Simulation summary

Q: What does DFT-r2SCAN give for K5Co8S10 in P1?
A: The formation energy is -0.8 eV/atom.

Q: What does DFT-r2SCAN give for NaLaMn2Si2 in P4mm?
A: The magnetic moment is 0.0 μB/atom.

Task: estimate the DFT-r2SCAN result for SrPt(CN)2 in R-3m.
Answer: volume 21 Å³/atom

Task: estimate the r2SCAN+rVV10 result for LiTl2VBr6 in C2/m.
Answer: density 5.59 g/cm³, energy above competing phases 2 meV/atom and cohesive energy 3.22 eV/atom

Q: What does DFT-r2SCAN give for Ce2Pt3Si5 in Ibam?
A: The volume is 18 Å³/atom.

Q: What does DFT-PBEsol give for tetragonal lanthanum oxyfluoride?
A: The rise of pressure for each kelvin at fixed volume and 300 K by PBEsol is 4.75 MPa/K.

Task: estimate the DFT-r2SCAN result for ScCoSn in P63mc.
Answer: magnetic moment 0.0 μB/atom

Task: estimate the DFT-r2SCAN result for lithium orthoantimonate in P2/c.
Answer: density 4.55 g/cm³, energy above competing phases -42 meV/atom and cohesive energy 4.35 eV/atom

Q: What does DFT-HSE06 give for calcium hafnate in R3c?
A: The theoretical band gap is 6.4 eV.

Task: estimate the DFT-PBEsol result for La2ReO6 in P21/c.
Answer: formation energy -2.7 eV/atom

Task: estimate the DFT-r2SCAN result for ordered AuIn0.5Ga0.5 in P63/mmc.
Answer: magnetic moment 0.0 μB/atom

Q: What does r2SCAN+D4 give for ytterbium oxybromide in Pmmn (remark: the magnetic order is undecided)?
A: The magnetic moment is 0.3 μB/atom.